Simulation summary

At the DFT (r2SCAN) level, CaPd2As2 in No. 139 shows a resistivity rise at 300 K of 0.35 % per K, a resistivity at 77 K of 5.5 μΩ cm, a resistivity of 8nm wire along best of three axes at 300 K of 27 μΩ cm, a current weighted mean free path at 300 K of 5.7 nm, a Drude lifetime at 300 K of 7.5 fs and an electronic thermal conductivity by Wiedemann Franz at 300 K of 27 W/(m K).